GeS<sub>3</sub>Se<sub>3</sub>Sn<sub>5</sub>, freestanding sheet by PBE → ΔE<sub>mix</sub> vs. isostructural 2D Sn<sub>2</sub>SSe and 2D Ge<sub>2</sub>SSe -1.734 meV/atom